compound, space group, method, excess enthalpy over a mechanical mixture of Fm3̄m ScS and Fm3̄m YS [meV/atom]
ScYS₂, "P4/mmm, tetragonal", RPA@r2SCAN, 38.11